DFT results

## CoCrB (Pnma)
r2SCAN results
electronic density of states at the Fermi level N(EF): 0.48 per eV per atom